Simulation summary

[v2-sregTM] (001) tetragonal barium molybdate surface, d_slab = 12.6 Å: ionization energy = 7.01 eV
[r2SCAN] MgZnO2 (space group P-4m2), (100) surface, 4.9 Å film: ionization energy = 5.72 eV
[r²SCAN+D3(BJ)] (010) AuLaS2 surface (space group C2/m), d_slab = 11.5 Å: ionization energy = 5.14 eV
[r2SCAN] (110) Sc4GeTe4 surface (space group C2/m), d_slab = 3.8 Å: ionization energy = 4.80 eV
[PBEsol] Mg2SrI6, two-dimensional crystal: ionization energy = 6.48 eV
[SOGGA] (100) ordered In0.8Ga0.2N surface (space group Imm2), d_slab = 5.2 Å: ionization energy = 5.01 eV
[N12-SX] (110) GaScMg surface (space group F-43m), d_slab = 9.0 Å: ionization energy = 3.93 eV
[PBEsol] (100) Zn4CdS4Se surface (space group I-4m2), d_slab = 7.8 Å: ionization energy = 5.85 eV
[vdW-DF3-opt2] ZnBeS2, (010) thin film, approximately 7 Å thick, {110} in cubic notation, with selenium replacing the outermost sulfur: ionization energy = 6.14 eV
[HSE06] (11-20) AlB3N4 surface (space group R3m), d_slab = 6.7 Å: ionization energy = 6.14 eV
[PBEsol] In2Ga2P3As (space group P3m1), (11-20) surface, 6.0 Å film: ionization energy = 5.43 eV
[BLYP] SnBa3Cl2, (010) thin film, ca. 10 Å thick, in the ordered crystal's own setting, outermost Ba sites occupied by Ca: ionization energy = 2.30 eV